{"formula": "ZrSi", "sg": "Cmcm", "case": "randomly placed Si vacancies, 6.2 per 100 lattice sites, or 12% of the Si sites", "xc": "r²SCAN on PBEsol geometries", "rough proportion of the projected density of states (PDOS) at the Fermi energy due to zirconium [%]": 93, "rough proportion of the projected density of states (PDOS) at the Fermi energy due to silicon [%]": 7}
{"formula": "Pd2Si", "sg": "P-62m", "case": "random vacancies on the Pd sublattice, concentration 9% on the palladium sublattice, 5.8 per 100 sites overall", "xc": "r²SCAN on PBEsol geometries", "remark": "a cell changed shape, which a film might not allow", "rough proportion of the projected density of states (PDOS) at the Fermi energy due to silicon [%]": 17, "rough proportion of the projected density of states (PDOS) at the Fermi energy due to palladium [%]": 83}
{"formula": "ZrAl", "sg": "Cmcm", "case": "random distribution of Al on the Zr sublattice, concentration 12% on the zirconium sublattice, 6.2 per 100 sites overall", "xc": "r²SCAN on PBEsol geometries", "rough proportion of the projected density of states (PDOS) at the Fermi energy due to zirconium [%]": 90, "rough proportion of the projected density of states (PDOS) at the Fermi energy due to aluminum [%]": 10}
{"formula": "Al2Y", "sg": "Fd-3m", "case": "randomly placed Y atoms on Al sites, 5.9 per 100 lattice sites, or 9% of the Al sites", "xc": "r²SCAN on PBEsol geometries", "rough proportion of the projected density of states (PDOS) at the Fermi energy due to yttrium [%]": 89, "rough proportion of the projected density of states (PDOS) at the Fermi energy due to aluminum [%]": 11}
{"formula": "NiSi", "sg": "Pnma", "case": "random distribution of Si on the Ni sublattice, concentration 12% on the nickel sublattice, 6.2 per 100 sites overall", "xc": "r²SCAN on PBEsol geometries", "remark": "a cell changed shape, which a film might not allow", "rough proportion of the projected density of states (PDOS) at the Fermi energy due to nickel [%]": 76, "rough proportion of the projected density of states (PDOS) at the Fermi energy due to silicon [%]": 24}
{"formula": "Ta2N", "sg": "P-3m1", "case": "randomly placed Si atoms on Ta sites, 12.1 per 100 lattice sites, or 18% of the Ta sites", "xc": "r²SCAN on PBEsol geometries", "remark": "the lattice partly rebuilt itself on relaxing; a cell changed shape, which a film might not allow", "rough proportion of the projected density of states (PDOS) at the Fermi energy due to tantalum [%]": 88, "rough proportion of the projected density of states (PDOS) at the Fermi energy due to nitrogen [%]": 8, "rough proportion of the projected density of states (PDOS) at the Fermi energy due to silicon [%]": 4}
{"formula": "MoSi2", "sg": "I4/mmm", "case": "random distribution of P on the Si sublattice, concentration 5% on the silicon sublattice, 3.2 per 100 sites overall", "xc": "r²SCAN on PBEsol geometries", "rough proportion of the projected density of states (PDOS) at the Fermi energy due to molybdenum [%]": 78, "rough proportion of the projected density of states (PDOS) at the Fermi energy due to silicon [%]": 20, "rough proportion of the projected density of states (PDOS) at the Fermi energy due to phosphorus [%]": 2}
{"formula": "Al3Sc", "sg": "Pm-3m", "case": "randomly distributed C interstitials, defect-to-lattice-site ratio 5.8:100", "xc": "r²SCAN on PBEsol geometries", "rough proportion of the projected density of states (PDOS) at the Fermi energy due to scandium [%]": 63, "rough proportion of the projected density of states (PDOS) at the Fermi energy due to aluminum [%]": 33, "rough proportion of the projected density of states (PDOS) at the Fermi energy due to carbon [%]": 5}
{"formula": "NbSi2", "sg": "P6222", "case": "random vacancies on the Si sublattice, concentration 9% on the silicon sublattice, 5.8 per 100 sites overall", "xc": "r²SCAN on PBEsol geometries", "rough proportion of the projected density of states (PDOS) at the Fermi energy due to niobium [%]": 85, "rough proportion of the projected density of states (PDOS) at the Fermi energy due to silicon [%]": 15}
{"formula": "Mo3Si", "sg": "Pm-3n", "case": "randomly placed Mo vacancies, 3.1 per 100 lattice sites, or 4% of the Mo sites", "xc": "r²SCAN on PBEsol geometries", "rough proportion of the projected density of states (PDOS) at the Fermi energy due to silicon [%]": 2, "rough proportion of the projected density of states (PDOS) at the Fermi energy due to molybdenum [%]": 98}
{"formula": "AuAl", "sg": "P21/m", "case": "random vacancies on the Au sublattice, concentration 12% on the gold sublattice, 6.0 per 100 sites overall", "xc": "r²SCAN on PBEsol geometries", "remark": "the perfect host distorts too; a cell changed shape, which a film might not allow", "rough proportion of the projected density of states (PDOS) at the Fermi energy due to aluminum [%]": 28, "rough proportion of the projected density of states (PDOS) at the Fermi energy due to gold [%]": 72}
{"formula": "RuAl", "sg": "Pm-3m", "case": "random distribution of Cl on the Ru sublattice, concentration 12% on the ruthenium sublattice, 6.1 per 100 sites overall", "xc": "r²SCAN on PBEsol geometries", "remark": "many defects may have changed form on relaxing", "rough proportion of the projected density of states (PDOS) at the Fermi energy due to ruthenium [%]": 97, "rough proportion of the projected density of states (PDOS) at the Fermi energy due to aluminum [%]": 1, "rough proportion of the projected density of states (PDOS) at the Fermi energy due to chlorine [%]": 2}
{"formula": "TaN", "sg": "P-6m2", "case": "random vacancies on the N sublattice, concentration 24% on the nitrogen sublattice, 11.8 per 100 sites overall", "xc": "r²SCAN on PBEsol geometries", "rough proportion of the projected density of states (PDOS) at the Fermi energy due to tantalum [%]": 93, "rough proportion of the projected density of states (PDOS) at the Fermi energy due to nitrogen [%]": 7}
{"formula": "Al3Hf", "sg": "I4/mmm", "case": "antisite disorder, D022 structure, long-range order parameter 0.00, where 1 is ordered and 0 random", "xc": "r²SCAN on PBEsol geometries", "remark": "a cell changed shape, which a film might not allow", "rough proportion of the projected density of states (PDOS) at the Fermi energy due to hafnium [%]": 74, "rough proportion of the projected density of states (PDOS) at the Fermi energy due to aluminum [%]": 26}
{"formula": "TaC", "sg": "Fm-3m", "case": "random distribution of Ti on the Ta sublattice, concentration 24% on the tantalum sublattice, 12.0 per 100 sites overall", "xc": "r²SCAN on PBEsol geometries", "rough proportion of the projected density of states (PDOS) at the Fermi energy due to tantalum [%]": 61, "rough proportion of the projected density of states (PDOS) at the Fermi energy due to carbon [%]": 16, "rough proportion of the projected density of states (PDOS) at the Fermi energy due to titanium [%]": 22}
{"formula": "Cu", "sg": "Fm-3m", "case": "random distribution of P on the Cu sublattice, defect-to-lattice-site ratio 12.0:100", "xc": "r²SCAN on PBEsol geometries", "rough proportion of the projected density of states (PDOS) at the Fermi energy due to copper [%]": 89, "rough proportion of the projected density of states (PDOS) at the Fermi energy due to phosphorus [%]": 11}
{"formula": "W2N", "sg": "I41/amd", "case": "random distribution of Al on the W sublattice, concentration 5% on the tungsten sublattice, 3.1 per 100 sites overall", "xc": "r²SCAN on PBEsol geometries", "rough proportion of the projected density of states (PDOS) at the Fermi energy due to tungsten [%]": 92, "rough proportion of the projected density of states (PDOS) at the Fermi energy due to nitrogen [%]": 7, "rough proportion of the projected density of states (PDOS) at the Fermi energy due to aluminum [%]": 0.0}
{"formula": "NiSi2", "sg": "Fm-3m", "case": "random vacancies on the Ni sublattice, concentration 36% on the nickel sublattice, 12.1 per 100 sites overall", "xc": "r²SCAN on PBEsol geometries", "rough proportion of the projected density of states (PDOS) at the Fermi energy due to nickel [%]": 53, "rough proportion of the projected density of states (PDOS) at the Fermi energy due to silicon [%]": 47}
{"formula": "CoSi", "sg": "P213", "case": "random distribution of Si on the Co sublattice, concentration 12% on the cobalt sublattice, 6.2 per 100 sites overall", "xc": "r²SCAN on PBEsol geometries", "remark": "not fully relaxed", "rough proportion of the projected density of states (PDOS) at the Fermi energy due to cobalt [%]": 88, "rough proportion of the projected density of states (PDOS) at the Fermi energy due to silicon [%]": 12}
{"formula": "CuAl", "sg": "C2/m", "case": "randomly placed Al vacancies, 12.0 per 100 lattice sites, or 24% of the Al sites", "xc": "r²SCAN on PBEsol geometries", "remark": "the lattice partly rebuilt itself on relaxing; a cell changed shape, which a film might not allow; not fully relaxed", "rough proportion of the projected density of states (PDOS) at the Fermi energy due to aluminum [%]": 21, "rough proportion of the projected density of states (PDOS) at the Fermi energy due to copper [%]": 79}
{"formula": "amorphous Al3Ta", "case": "melt-quenched", "xc": "r²SCAN on PBEsol geometries", "remark": "a learned potential made the glass", "approx. PDOS_Al(E_F)/ΣPDOS(E_F) [%]": 19, "approx. PDOS_Ta(E_F)/ΣPDOS(E_F) [%]": 80}
{"formula": "Al3Ti", "sg": "I4/mmm", "case": "randomly placed Ti vacancies, D022 structure, 3.1 per 100 lattice sites, or 12% of the Ti sites", "xc": "r²SCAN on PBEsol geometries", "rough proportion of the projected density of states (PDOS) at the Fermi energy due to titanium [%]": 84, "rough proportion of the projected density of states (PDOS) at the Fermi energy due to aluminum [%]": 16}
{"formula": "Cr3Si", "sg": "Pm-3n", "case": "random vacancies on the Si sublattice, concentration 25% on the silicon sublattice, 6.2 per 100 sites overall", "xc": "r²SCAN on PBEsol geometries", "rough proportion of the projected density of states (PDOS) at the Fermi energy due to chromium [%]": 100, "rough proportion of the projected density of states (PDOS) at the Fermi energy due to silicon [%]": 0.0}
{"formula": "non-crystalline Ti20Si80", "case": "generated by melt quenching", "xc": "r²SCAN on PBEsol geometries", "remark": "a learned potential made the glass", "approx. PDOS_Ti(E_F)/ΣPDOS(E_F) [%]": 64, "approx. PDOS_Si(E_F)/ΣPDOS(E_F) [%]": 36}
{"formula": "TiN", "sg": "Fm-3m", "case": "random distribution of O on the N sublattice, concentration 24% on the nitrogen sublattice, 12.0 per 100 sites overall", "xc": "r²SCAN on PBEsol geometries", "rough proportion of the projected density of states (PDOS) at the Fermi energy due to titanium [%]": 90, "rough proportion of the projected density of states (PDOS) at the Fermi energy due to nitrogen [%]": 7, "rough proportion of the projected density of states (PDOS) at the Fermi energy due to oxygen [%]": 3}
{"formula": "Mo", "sg": "Im-3m", "case": "randomly distributed B interstitials, defect-to-lattice-site ratio 6.0:100", "xc": "r²SCAN on PBEsol geometries", "rough proportion of the projected density of states (PDOS) at the Fermi energy due to molybdenum [%]": 99, "rough proportion of the projected density of states (PDOS) at the Fermi energy due to boron [%]": 1}
{"formula": "TiSi2", "sg": "Fddd", "case": "random distribution of Ti on the Si sublattice, concentration 4% on the silicon sublattice, 2.9 per 100 sites overall", "xc": "r²SCAN on PBEsol geometries", "rough proportion of the projected density of states (PDOS) at the Fermi energy due to titanium [%]": 86, "rough proportion of the projected density of states (PDOS) at the Fermi energy due to silicon [%]": 14}
{"formula": "non-crystalline VSi2", "case": "generated by melt quenching", "xc": "r²SCAN on PBEsol geometries", "remark": "not fully relaxed; a learned potential made the glass", "approx. PDOS_V(E_F)/ΣPDOS(E_F) [%]": 87, "approx. PDOS_Si(E_F)/ΣPDOS(E_F) [%]": 13}
{"formula": "Al3Zr", "sg": "I4/mmm", "case": "antisite disorder, D023 structure, long-range order parameter 0.49, where 1 is ordered and 0 random", "xc": "r²SCAN on PBEsol geometries", "remark": "a cell changed shape, which a film might not allow", "rough proportion of the projected density of states (PDOS) at the Fermi energy due to zirconium [%]": 73, "rough proportion of the projected density of states (PDOS) at the Fermi energy due to aluminum [%]": 27}
{"formula": "NiAl", "sg": "Pm-3m", "case": "randomly placed interstitial C atoms, 2.8 per 100 lattice sites, begun on the site that a learned potential chose", "xc": "r²SCAN on PBEsol geometries", "remark": "the interstitials may not be on their most stable site; many interstitials left their starting site", "rough proportion of the projected density of states (PDOS) at the Fermi energy due to nickel [%]": 90, "rough proportion of the projected density of states (PDOS) at the Fermi energy due to aluminum [%]": 8, "rough proportion of the projected density of states (PDOS) at the Fermi energy due to carbon [%]": 2}
{"formula": "Ni2Al3", "sg": "P-3m1", "case": "randomly placed Ni atoms on Al sites, 12.0 per 100 lattice sites, or 20% of the Al sites", "xc": "r²SCAN on PBEsol geometries", "rough proportion of the projected density of states (PDOS) at the Fermi energy due to aluminum [%]": 8, "rough proportion of the projected density of states (PDOS) at the Fermi energy due to nickel [%]": 92}
{"formula": "CoAl", "sg": "Pm-3m", "case": "randomly placed interstitial O atoms, 2.8 per 100 lattice sites", "xc": "r²SCAN on PBEsol geometries", "remark": "the interstitials may not be on their most stable site", "rough proportion of the projected density of states (PDOS) at the Fermi energy due to cobalt [%]": 99, "rough proportion of the projected density of states (PDOS) at the Fermi energy due to aluminum [%]": 0.0, "rough proportion of the projected density of states (PDOS) at the Fermi energy due to oxygen [%]": 0.0}